Computed values

Within DFT (r2SCAN), tetragonal HgZnMg2S4 in No. 111 is found to have a formation energy of -1.1 eV/atom.
Within DFT-LDA, orthorhombic TeSe3O8 in No. 40 (-2% strain applied along the [010] axis) is found to have a computed smallest direct gap of 3.281 eV.
Within DFT (PBEsol), orthorhombic HgCu2GeS2Se2 in No. 42 (remark: without LO-TO splitting) is found to have a highest zone-center phonon of 331 cm-1.
Pd3Ag in Pm-3m was studied in DFT (PBEsol), where its resistivity at 300 K equals 5 μΩ cm.